Calculated properties

With LC-ωPBE-D3(BJ)/SMD//B3LYP-D4 with no outer waters, we obtain for the aqueous equilibrium [Mg(H2O)6]²⁺ + H3SiO4⁻ ⇌ [Mg(H3SiO4)(H2O)5]⁺ + H2O (ligand, in any protonation state: silicate) (remark: the same calculation in ωB97M-V/SMD missed its lab check; the method's mean absolute error on like measurements is 8.8 log units) a log K for binding at 25 °C of 8.0.
Calculations on surface-bound Ni(CH3NC(CH2)NCH3) on NiSi2 (111), Si-terminated with RPBE//rev-vdW-DF2 (remark: the same calculation in rev-vdW-DF2 missed its lab check; some starts fell apart, so it may be short-lived) yield a reaction energy to form it from solid nickel and gaseous CH4, NH3 and H2 of 5.48 eV.
Calculations on the H-transfer step from adsorbed CH3 to the Ir(211) surface, CH3* → CH2* + H* with r2SCAN+rVV10//rev-vdW-DF2 (remark: not checked against measurements) yield a Δ_rE for separately adsorbed species of -0.48 eV.
Calculations on interstitial oxygen in amorphous indium gallium zinc oxide (In:Ga:Zn = 1:3:6) (charge -1, with O bonded to Ga at 1.89 Å, Ga at 1.95 Å, Zn at 1.95 Å, Zn at 2.37 Å) with r2SCAN (remark: a learned potential made the glass) yield a Bader charge on that O atom of -1.32 e.
With RPBE ΔSCF on r2SCAN+rVV10 geometries, we obtain for a surface N atom (bonded to 5 Ti, and to In of the adsorbate; level with the adsorbate-free surface's top heavy atom) beside intact adsorbed InMe3 on bare (100) face of TiN (adsorbate coverage of 0.86 per nm²) (remark: its lab check passed, but had no case like this) a binding energy of the N 1s photoemission line (zero at the Fermi level, calibrated using one measured line) of 397.10 eV and a ΔE_B(N 1s) relative to the substrate line of -0.12 eV.
With ωB97M-V/SMD//B3LYP-D4, we obtain for HF-mediated Si–N bond scission in the SiBN model cluster Si(NH2)3-NHBH2 in water (microsolvated by 3 extra waters, 1 mol/L etchant, associative route) (remark: this method missed its lab check) a reactant-complex free energy at 25 °C, referenced to the free reactants of 4.0 kJ/mol, an activation free energy from the separated reactants to the first transition state (Si–F bond formation) at 25 °C of 6.1 kJ/mol, a ΔG of the first intermediate (adduct) vs. separated reactants at 25 °C of -45.7 kJ/mol, a ΔG(TS2) vs. separated reactants (Si–O formation, 2 H transfers, 25 °C) of 30.0 kJ/mol, a ΔG of the second intermediate vs. separated reactants (adduct, 25 °C) of -57.3 kJ/mol and a G(TS3) − G(separated reactants) at 25 °C for Si–N bond breaking with 2 H transfers of 36.1 kJ/mol.
With PBEsol at r2SCAN's lattice, we obtain for C incorporated on the Si sublattice in beta-Si3N4 (charge +1, Cs symmetry, local vibrational mode: the 2nd highest of 2) a harm. freq. of 1205 cm^-1.
With RPBE//r2SCAN+rVV10, we obtain for H2O adsorbed on a full inhibitor layer of aniline (bound by aniline → C6H6N* + ½ H2; 2.0 per nm²) on pristine W(110) (surface cell area 1.48 nm²) (remark: r2SCAN+rVV10 missed its lab check on layers' densities and losses; includes a rearrangement of the surface) an adsorption energy for molecular (undissociated) adsorption, negative if favorable of -0.27 eV.
With LDA, we obtain for polar orthorhombic (Pca21) HfO2 with Si on 6.25% of the cation sites and uncompensated vacancies on 3.12% of the O sites (stress-free, one quasi-random Hf30Si2O62 cell, uniform polarization reversal with the polar and spacer layers swapping roles) (remark: the same calculation in r2SCAN+rVV10 missed its lab check; real films switch at far lower fields) an E_c,int from the path's maximum slope, forward direction of 18.2 MV/cm and an intrinsic coercive field for backward switching, from the steepest slope of the energy path of 5.3 MV/cm.
With ωB97X-D3(BJ), we obtain for gaseous As(O)H2⁻ (singlet, anion of: dihydridooxoarsenic) a zero point energy (ZPE) of 0.445 eV.
Calculations on the oxidative attack of Br2 on the Ga–As bond of the GaCl2(H2O)–AsH2 cluster model of GaAs in water (3 additional explicit water molecules, 1 M etchant, stepwise oxidation) with ωB97M-V/SMD//B3LYP-D4 (remark: this method missed its lab check; the metal has fewer neighbors than in many solids, so may react far more easily than its film; the metal may hold too few waters; ωB97M-V's barriers on metals are below measured ones) yield an in vacuo electronic energy contribution to the free energy of activation at 25 °C of 86.8 kJ/mol, a continuum solvation term of the activation Gibbs energy ΔG‡ at 25 °C of 16.8 kJ/mol, a zero-point component ΔE_ZPE of the Gibbs activation energy at 25 °C of 1.2 kJ/mol, a thermal correction to ΔH‡ at 25 °C (ZPE not included) of -2.4 kJ/mol and an entropic contribution (−TΔS‡) to the Gibbs free energy of activation at 25 °C of 5.3 kJ/mol.
Calculations on an In atom (with a share of the trapped electrons; neighbours O at 2.16, 2.23, 2.33 and 2.55 Å; nearest metal In at 3.20 Å; 3.32 Å from the defect) at interstitial H (charge -1; as a hydroxyl; nearest metals In at 2.5 Å, In at 2.8 Å, In at 2.8 Å, Ga at 2.8 Å and Zn at 2.9 Å) in a-In–Ga–Zn–O with cation ratio In:Ga:Zn = 10:1:1 with r2SCAN (remark: not checked against measurements; a learned potential made the glass; it may ionize in a larger cell; metals trap two of the electrons, and in HSE06 such forms are almost never as stable as charge +1; includes a lasting rearrangement of the glass; without the cell's charged background, about 0.2 eV higher per unit of positive charge; with the core hole its sign may differ) yield an initial-state ΔBE(In 1s) vs. the In mean in the defect-free film of 0.15 eV and an In 1s binding energy shift without final-state effects, relative to the same atom in the absence of the defect of 0.11 eV.
With rev-vdW-DF2, we obtain for pseudomorphic V on Ti(0001) (remark: the same calculation in r2SCAN+rVV10 missed its lab check on wetting; the program warned about an electronic state; the slab's magnetism may be an artefact; a layer relaxed to another structure in this method) a −E_ads per atom for the first monolayer, relative to free atoms (positive = bound) of 5.01 eV.
With r2SCAN+rVV10, we obtain for layered hexagonal (held flat) Al0.67Sc0.33N with La on 16.7% of the cation sites (clamped to the wurtzite phase's (0001) plane at 0% biaxial strain, one quasi-random Al24Sc16La8N48 cell) an ECN of N of 3.2 and a mean bond length around N of 1.956 Å.
With HSE06, we obtain for missing oxygen atom in amorphous Ga-Zn oxide with an Ga-to-Zn atomic ratio of 1:1 (162-atom model no. 2) (remark: a learned potential made the glass; not checked against measurements; the RPA puts such levels lower in energy) a defect level +2/0 below E_C (positive = below the CBM), with each charge state at its minimum-energy site of -0.16 eV.
With r2SCAN + SOC, we obtain for Heusler MgNi2In [#225] (remark: not checked against measurements) a Drude plasma frequency squared, (ħω_p,D)² of 42.6 eV².
Calculations on Sn(NMe2)4 adsorbed on bare NiAl(110) (coverage 1.08 per nm², intact) with r2SCAN+rVV10 (remark: partly dissociated, with a bond stretched by over 18%) yield an E_def(surface) of 0.69 eV, an adsorbate deformation energy of 3.34 eV, an interaction energy between the distorted adsorbate and distorted surface of -7.32 eV and an adsorption energy contribution from nonlocal vdW correlation of -1.12 eV.
With r2SCAN-D4//ωB97X-D3(BJ), we obtain for the gas-phase ion-pair formation e⁻ + ZnMeBr → ZnBr⁻ + CH3⁺ + e⁻ (remark: not checked against measurements) a 0 K thermochemical limit for the reaction of 10.97 eV.
With r2SCAN, we obtain for the metal-to-metal interface of bcc Mo(110) with an interfacial Cl dose of 7.1 × 10¹⁴ at/cm² (layers listed bottom to top, close-packed directions aligned) (remark: an idealized interface) an average QTAIM (Bader) charge of the interlayer Cl atoms of -0.74 e and a nearest-neighbor Cl-Mo distance (shortest) of 2.40 Å.
Calculations on H interstitial near SiO2 on both polar faces of GaN (interface 2: SiO2 on N-face GaN(000-1), distance into amorphous SiO2: 0.1 Å, coordination at charge +1: 1 N, at charge -1: 1 Si) with HISS (remark: one site in one model; the H stays a proton, with its electrons on the stack's own atoms; the same calculation in HSE06 missed its lab check) yield an effective correlation energy U_eff at charge state 0 of -1.37 eV.
Calculations on the reaction O-H* + MoO2Cl2 → O-MoO2Cl* + HCl at a full inhibitor layer of butylphosphonic acid (bound by BuPO3H2 + OH* → PC4H10O3* + H2O; 5.4 per nm²), less one molecule per cell, on amorphous Al2O3 with 7.2 OH per 100 Å² of surface (surface cell area 1.11 nm²) with r2SCAN+rVV10 (remark: one patch of a glass that a learned potential made; the reference layer relaxed to a lower form; the slab has a lower form) yield a d_TS(H–Cl), reacting atoms of 1.33 Å, a d_TS(Mo–O), reacting atoms of 1.96 Å, a d_TS(O–H), reacting atoms of 1.75 Å and a d_TS(Mo–Cl), reacting atoms of 2.96 Å.
With binary-encounter-Bethe (BEB) theory on Hartree-Fock orbitals with an ωB97M-V threshold, we obtain for gaseous Ni(OMe) (name: methoxonickel) (remark: not checked against measurements; Hartree-Fock's electronic state may differ from DFT's) an electron-impact total ionization cross section (TICS) at 8 eV of 0.00176 Å², an electron-impact total ionization cross section (TICS) at 10 eV of 0.346 Å², an electron-impact total ionization cross section (TICS) at 12 eV of 0.793 Å², an electron-impact total ionization cross section (TICS) at 15 eV of 1.59 Å², an electron-impact total ionization cross section (TICS) at 20 eV of 3.02 Å² and an electron-impact total ionization cross section (TICS) at 30 eV of 5.18 Å².
With r2SCAN + SOC + Boltzmann transport with a constant mean free path, we obtain for La5Pb3P [#193] (at the r2SCAN equilibrium geometry) (remark: the same calculation in r2SCAN missed its lab check; its Fermi surface is small, so slight doping could change this greatly; the mean Hall coefficient's sign depends on the scattering that is assumed) a low-field Hall coefficient R_0 for H ∥ a at T = 295 K of -58.5 ×10⁻¹⁰ m³/C, a low-field ordinary Hall coefficient R_H at 295 K for B ∥ c of -479 ×10⁻¹⁰ m³/C and a 295 K ordinary Hall coeff. (low field, avg. over directions, − for electrons, + for holes) of -199 ×10⁻¹⁰ m³/C.
With ωB97M-V//ωB97X-D3(BJ), we obtain for the gas-phase dissociation SiMe2Br2 → SiMe2Br + Br (remark: not checked against measurements) a ΔE_diss(0 K) of 4.16 eV.